Simulation summary

At the r2SCAN meta-GGA level, Sm2Au2Cd (space group P4/mbm) shows a mean atomic volume of 24 A^3/atom. According to r2SCAN+U, monoclinic Ag1 K1 O6 V2 (space group C2/c) has a heat of formation of -2.1 eV/atom. At the r2SCAN meta-GGA level, cubic Co2 Fe1 Hf1 (space group Fm-3m) shows a heat of formation of -0.2 eV/atom. According to HSEsol, Li4PbSnS4 (space group P3m1) has a theoretical minimum direct energy gap of 1.45 eV, a theoretical density of 4.17 g cm⁻³ and an energy relative to the most stable decomposition products of 43 meV/atom. At the the learned potential PET-MAD, at its own relaxed structure and not DFT's level, triclinic I5 Pt1 Tl2 (space group P-1) shows an equilibrium volume predicted by a machine-learned interatomic potential of 40.91 A^3/atom, a MLFF-predicted E_form after MLFF relaxation of -0.470 eV/atom and a ΔE_MLIP vs. competing phases (all phases MLIP-relaxed) of 30 meV/atom. According to HSE06 hybrid DFT, LiNbO3-type lithium tantalate has a theoretical minimum direct energy gap of 5.41 eV. In the lab, it shows a smallest direct gap of 4.9 eV (298 K). According to r2SCAN+rVV10, monoclinic gold(III) chloride (AuCl3) (space group P21/c) has a heat of formation of -0.5 eV/atom. When it is measured, the formation enthalpy is -28.3 kcal/mol (298 K). At the HSE06 hybrid DFT level, rhombohedral Cu3 S3 Tb1 (space group R-3) shows a mean atomic volume of 18 A^3/atom. According to r2SCAN+rVV10, triclinic Mo2 Na1 O4 (space group P-1) has a heat of formation of -2.0 eV/atom. According to DFT (PBE), V4WN5 (space group P-6m2) has a theoretical density of 8.45 g cm⁻³, an energy relative to the most stable decomposition products of 26 meV/atom, an E_coh of 6.61 eV/atom and a total DOS at the Fermi energy of 0.25 per eV per atom. According to HSE06 hybrid DFT, cubic Ba2 La1 O6 Ta1 (space group Fm-3m) has a theoretical minimum direct energy gap of 4.97 eV. According to r2SCAN meta-GGA, tetragonal As2 Mn1 O2 Th2 (space group P-4m2) has a net magnetic moment μ of 0.0 Bohr magnetons per atom. According to DFT (PBE), monoclinic Ag2 Al1 O4 Sc1 (space group C2/c) has a theoretical density of 5.76 g cm⁻³ and an E_coh of 5.22 eV/atom. At the DFT (PBE) level, tetragonal palladium oxide (space group P42/mmc) shows a G of 35 GPa and an E of 99 GPa. At the r2SCAN meta-GGA level, tetragonal Na1 Ni2 S4 V1 (space group P-42m) shows a theoretical band gap Eg of 0.0 eV. At the r2SCAN meta-GGA level, cubic vanadium-gallium (V3Ga) (space group Fm-3m) shows a mean atomic volume of 14 A^3/atom.